Computed values

1. HfZr3O8 (Pmm2): DFT (PBE) longest distance from Hf to its first shell of neighbours 2.072 Å
2. Pb3HfNb2O9 (Cmmm, orthorhombic), -2.4% biaxial strain parallel to (001): DFT (r2SCAN) longest distance from Hf to its first shell of neighbours 2.072 Å, strain normal to the (001) plane 1.641 %
3. Hf3SnO8 (Pmm2, orthorhombic), [100] axis strained uniaxially by -1%: DFT (PBE) longest distance from Hf to its first shell of neighbours 2.091 Å, mean transverse strain 0.397 %
4. HfGeSi4N8 (Pm), -2.4% biaxial strain in the (001) plane: DFT (PBEsol) longest distance from Hf to its first shell of neighbours 2.024 Å, strain normal to the (001) plane 1.543 %
5. Ba3HfTi2O9 (Pmm2, orthorhombic): DFT (r2SCAN) longest distance from Hf to its first shell of neighbours 2.108 Å
6. SrSc2HfO6 (Imm2, orthorhombic), +0.75% biaxial strain parallel to (001): DFT (PBEsol) longest distance from Hf to its first shell of neighbours 2.084 Å, strain normal to the (001) plane -0.548 %
7. HfVO4 (Pmc21, orthorhombic): DFT (LDA) longest distance from Hf to its first shell of neighbours 2.090 Å
8. LiBiHf2O6 (C2/m, monoclinic), -1.6% biaxial strain parallel to (001): DFT (PBE) longest distance from Hf to its first shell of neighbours 2.088 Å, strain normal to the (001) plane 1.526 %